Computed values

NH/TiN(111) (1 ML, bulk-continuation N sites), surface N atom (bonded to 2 H and 3 Ti; donating an H bond to Br; 0.2 Å above the adsorbate-free surface's top heavy atom) beside reacted HBr (split into Br (with no bond to the surface) and H (on N)), 1.08 nm⁻² coverage
functional: r2SCAN ΔSCF on r2SCAN+rVV10 geometries
remark: its lab check passed, but had no case like this; an idealized termination; other products may be lower
BE(N 1s) relative to the Fermi edge with single-line experimental calibration: 397.78 eV
ΔEB(N 1s) relative to the substrate line: 0.56 eV
N 1s XPS shift due to initial-state effects, measured from the substrate's own peak: -0.49 eV
final-state component of the N 1s CLS (referenced to the substrate line): 1.05 eV

β-Si3N4 (0001) facet functionalized with NH2 at 6.0/nm² and NH at 6.0/nm², surface N atom (bonded to H and Si, and to Ta of the adsorbate; accepting an H bond from N, donating an H bond to N; 0.1 Å above the adsorbate-free surface's top heavy atom) beside the adsorbed product of the step N-H* + Ta(NtBu)(NEt2)3 → N-Ta(NtBu)(NEt2)2* + HNEt2, 0.67 nm⁻² coverage
functional: PBEsol ΔSCF on r2SCAN+rVV10 geometries
remark: its lab check passed, but had no case like this; the product may have lower forms
binding energy Eb of the nitrogen 1s level with respect to the vacuum level of the surface without adsorbates (calibrated to one measured line): 400.91 eV
ΔEB(N 1s) relative to the substrate line: 0.36 eV

clean (10-10) surface of GaN, surface N atom (bonded to 3 Ga, and to Si of the adsorbate; 0.2 Å above the adsorbate-free surface's top heavy atom) beside reacted SiHCl3 (split into Cl2HSi (on Ga and N) and Cl (on Ga)), 1.01 nm⁻² coverage
functional: r2SCAN ΔSCF on r2SCAN+rVV10 geometries
remark: its lab check passed, but had no case like this; other products may be lower
binding energy Eb of the nitrogen 1s level with respect to the vacuum level of the surface without adsorbates (calibrated to one measured line): 402.69 eV
ΔEB(N 1s) relative to the substrate line: 0.90 eV
N 1s XPS shift due to initial-state effects, measured from the substrate's own peak: 0.57 eV
final-state component of the N 1s CLS (referenced to the substrate line): 0.33 eV

hydroxylated anatase TiO2(001), with 4.7 terminal OH per nm², N atom (in C12H30N3Ti; bonded to 2 C and Ti; one of 3 alike) of the adsorbed product of the step O-H* + Ti(NEt2)4 → O-Ti(NEt2)3* + HNEt2, coverage 0.78 per nm²
functional: PBEsol ΔSCF on r2SCAN+rVV10 geometries
remark: its lab check passed, but had no case like this; the real surface's full reconstruction is left out; the product may have lower forms
binding energy Eb of the nitrogen 1s level with respect to the vacuum level of the surface without adsorbates (calibrated to one measured line): 402.82 eV

amorphous InGaZnO4 with a surface OH density of 6.9 nm⁻², N atom (in C4H12N2Zr; bonded to 2 C and Zr, and to Ga of the surface) of the adsorbed product of the step O-H* + O-Zr(NMe2)3* → (O)2Zr(NMe2)2* + HNMe2 (earlier: Zr(NMe2)4 binds at O-H and loses NMe2 as HNMe2), 0.86 nm⁻² coverage
functional: PBEsol ΔSCF on r2SCAN+rVV10 geometries
remark: its lab check passed, but had no case like this; one small patch, and a learned potential made the glass; the surface is metastable, as it has a lower form; the product may have lower forms
binding energy Eb of the nitrogen 1s level with respect to the vacuum level of the surface without adsorbates (calibrated to one measured line): 403.27 eV

surface-hydroxylated m-HfO2(-111) (2.3 OH_t and 2.3 OH_br per nm²), N atom (in C8H19N2OW; bonded to C and W) of the adsorbed product of the step O-W(NtBu)2(NMe2)* + H2O → O-W(NtBu)2(OH)* + HNMe2 (earlier: W(NtBu)2(NMe2)2 binds at O-H and loses NMe2 as HNMe2), 0.76 nm⁻² coverage
functional: r2SCAN ΔSCF on r2SCAN+rVV10 geometries
remark: its lab check passed, but had no case like this; the product may have lower forms
binding energy Eb of the nitrogen 1s level with respect to the vacuum level of the surface without adsorbates (calibrated to one measured line): 402.59 eV

clean (-111) face of ZrO2 in the monoclinic phase, N atom (bonded to 2 C and Zr; one of 2 alike) of intact adsorbed Zr(NMe2)4, 0.75 nm⁻² coverage
functional: PBEsol ΔSCF on r2SCAN+rVV10 geometries
remark: its lab check passed, but had no case like this; at best metastable, as a reacted form is lower
binding energy Eb of the nitrogen 1s level with respect to the vacuum level of the surface without adsorbates (calibrated to one measured line): 402.51 eV

wurtzite (B4) ZnO with a bare (10-10) surface, N atom (in C4H13N2Si; bonded to 2 C and Si, and to Zn of the surface) of the adsorbed product of the step SiH(NMe2)3 → SiH(NMe2)2* + NMe2*, 0.75 nm⁻² coverage
functional: r2SCAN ΔSCF on r2SCAN+rVV10 geometries
remark: its lab check passed, but had no case like this; the product may have lower forms
binding energy Eb of the nitrogen 1s level with respect to the vacuum level of the surface without adsorbates (calibrated to one measured line): 405.03 eV

pristine Ti(0001), N atom (in C4H10NSi; bonded to 2 C and Si) of reacted SiMe2(NMe2)2 (split into C4H10NSi (on Ti), 2 × H (on Ti) and C2H6N (on Ti)), 0.84 nm⁻² coverage
functional: r2SCAN ΔSCF on r2SCAN+rVV10 geometries
remark: its lab check passed, but had no case like this; other products may be lower; the hole is probably overscreened in this small cell
BE(N 1s) relative to the Fermi edge with single-line experimental calibration: 398.87 eV

F/Si(100)-(2×1) (1 ML, one F per dimer atom), N atom (bonded to 2 C and Zr, and to Si of the surface) of intact adsorbed ZrCp(NMe2)3, 0.85 nm⁻² coverage
functional: PBEsol ΔSCF on r2SCAN+rVV10 geometries
remark: its lab check passed, but had no case like this; at best metastable, as a reacted form is lower
binding energy Eb of the nitrogen 1s level with respect to the vacuum level of the surface without adsorbates (calibrated to one measured line): 404.96 eV

clean c-TaN(100) with a distorted structure, surface N atom (bonded to 5 Ta, and to Si of the adsorbate; 0.7 Å below the adsorbate-free surface's top heavy atom) beside intact adsorbed SiF4, 0.65 nm⁻² coverage
functional: RPBE ΔSCF on r2SCAN+rVV10 geometries
remark: its lab check passed, but had no case like this; the thin slab distorts; the surface is metastable, as it has a lower form; partly dissociated, with a bond stretched by over 18%; the slab is probably too thin, so it may be 0.4 eV off
BE(N 1s) relative to the Fermi edge with single-line experimental calibration: 397.40 eV
ΔEB(N 1s) relative to the substrate line: -1.05 eV

bare W(110), N atom (in C12H30MoN4; bonded to C and Mo, and to W of the surface; one of 2 alike) of reacted Mo(NtBu)2(NMe2)2 (split into C10H24MoN3 (on W) and C2H6N (on W)), coverage 0.67 per nm²
functional: r2SCAN ΔSCF on r2SCAN+rVV10 geometries
remark: its lab check passed, but had no case like this; other products may be lower
BE(N 1s) relative to the Fermi edge with single-line experimental calibration: 396.86 eV